DFT results

Calculations on Sb<sub>S</sub> (4-fold site) in MgTa<sub>2</sub>S<sub>4</sub> in Imm2 (sublattice concentration 1/20) with TM (remark: doubtful: it includes the strain energy of another functional's geometry) yield an energy of substitution of 3.06 eV. With TM, we obtain for Pd7Ag6 in R-3m a density of electronic states g(E) within roughly 0.4 eV on either side of the Fermi level of 0.605 states/eV per atom. With rVV10, we obtain for neutral S<sub>Se</sub> (site 3 of 3) in Pt<sub>3</sub>TeS<sub>2</sub>Se<sub>3</sub> in Cm (supercell size: 27 atoms, reference: pure elements) a formation enthalpy of -0.17 eV. With TM, we obtain for the (001) surface of NaIn2I3 in Immm (21.5 Å film) (remark: doubtful: it includes the strain energy of another functional's geometry) a surface energy σ of 0.16 J/m2. Calculations on the BeZn<sub>2</sub>STe<sub>2</sub>(10-10) surface in P6<sub>3</sub>mc (thickness t = 10.4 Å) with HSE06 yield a calculated band gap of 2.24 eV. With LDA, we obtain for the RbSrSb(100) surface in P4/nmm (thickness t = 8.4 Å) an E<sub>vac</sub> − E<sub>CBM</sub> of 2.95 eV. Calculations on Fe substituting for Cu (6-fold site) in Ti3Cu3O in Fd-3m (1 in 12) with PBEsol yield a density of electronic states g(E) within roughly 0.4 eV on either side of the Fermi level of 0.906 states/eV per atom, a spin polarization near the Fermi level of -4.55 %, a net μ<sub>spin</sub> per cell of 0.290 Bohr magnetons and a maximum spin magnetic moment on a single atom of 1.841 Bohr magnetons. With r²SCAN, we obtain for Pb<sub>Sn</sub> in VSnO<sub>2</sub> in R-3m (25% Pb substitution) a spin polarization near the Fermi level of 76.86 %, a net μ<sub>spin</sub> per cell of 7.638 Bohr magnetons and a maximum spin magnetic moment on a single atom of 1.642 Bohr magnetons. Calculations on neutral v<sub>In</sub> in Sr<sub>2</sub>In<sub>2</sub>Bi<sub>2</sub>As in C2/m (supercell size: 28 atoms, reference: pure elements) with HSE06 (remark: doubtful: it includes the strain energy of another functional's geometry) yield a formation enthalpy of 0.77 eV. With r²SCAN, we obtain for Sb<sub>W</sub> in D019 WIr<sub>3</sub> in P6<sub>3</sub>/mmc (16.7% Sb substitution) a density of electronic states g(E) within roughly 0.4 eV on either side of the Fermi level of 0.521 states/eV per atom. Calculations on the Mn<sub>2</sub>Fe<sub>5</sub>(001) surface in P-1 (thickness t = 12.3 Å) with r²SCAN yield an electron work function of 3.89 eV. Calculations on the RbScHgBr<sub>6</sub>(11-20) surface in P312 (thickness t = 7.1 Å) with PBEsol yield a calculated band gap of 2.64 eV. With HSE06, we obtain for Cd<sub>7</sub>STe<sub>6</sub> in R3m a calculated largest energy gap near the Fermi level of 1.176 eV and a calculated energy of the lowest unoccupied state relative to the highest occupied state of 1.176 eV. Calculations on La<sub>2</sub>NiGa<sub>6</sub> in Fm-3m with SOGGA yield a density of electronic states g(E) within roughly 0.2 eV on either side of the Fermi level of 0.327 states/eV per atom. Calculations on neutral v<sub>As</sub> (site 4 of 4) in In<sub>5</sub>AlAs<sub>4</sub>Sb<sub>2</sub> in P1 (supercell of 24 atoms) with r²SCAN yield a calculated energy of the lowest unoccupied state relative to the highest occupied state of 0.000 eV. Calculations on the Pd<sub>3</sub>In(100) surface in Pmmn (thickness t = 9.2 Å) with PET-OMat-S (machine-learned potential) yield a surface energy σ of 1.08 J/m2.